Simulation summary

PBEsol run on Co2PtPd (P4/mmm) (remark: without LO-TO splitting) finished: ω_max(Γ) = 262 1/cm
SevenNet-l3i5 (machine-learned potential) run on Pb4SbBr5 (C2/m, monoclinic) (remark: without LO-TO splitting) finished: ω_max(Γ) = 112 1/cm
SevenNet-0+D3(BJ) (machine-learned potential) run on Ba3Ca2Nb4O15 (P3m1) (remark: without LO-TO splitting) finished: ω_max(Γ) = 842 1/cm
PET-OMAD-S (machine-learned potential) run on Ge5SnSe4Te2 (Pmm2, orthorhombic) (remark: without LO-TO splitting) finished: ω_max(Γ) = 142 1/cm
HSE06 run on Pt6NiBi (P4/mmm, tetragonal) (remark: doubtful; without LO-TO splitting) finished: ω_max(Γ) = 188 1/cm
PET-OMAD-S+D3(BJ) (machine-learned potential) run on Cd3Mg2Se4Te (R3m, rhombohedral) (remark: without LO-TO splitting) finished: ω_max(Γ) = 298 1/cm
MACE-MPA-0 (machine-learned potential) run on V4Cd5O12 (C2/c) (remark: without LO-TO splitting) finished: ω_max(Γ) = 607 1/cm
PET-MAD-S 1.6 (machine-learned potential) run on CdHg4S2Se3 (Imm2) (remark: without LO-TO splitting) finished: ω_max(Γ) = 237 1/cm